Calculated properties

Formula & Symmetry & System & Functional & Remark & Result \\
\hline
F$_6$NaRh & R-3 & (0001) plane strained biaxially by +0.5% & DFT-PBEsol & doubtful: the cell may not be fully relaxed & V/N 14.8 Å3/atom \\
BiHf$_4$Pt$_4$Sb$_3$ & Fmm2 & - & rVV10 & - & E$_{form}$ -0.57 eV/atom \\